DFT results

ZnTa27WSi8N40 (space group P-6m2, No. 187) was studied in DFT (r2SCAN), where its V/N equals 11.0 Å^3/atom.
Within r2SCAN+U, Rb12U5IBr36 (space group P-1, No. 2) is found to have a V/N of 38.7 Å^3/atom.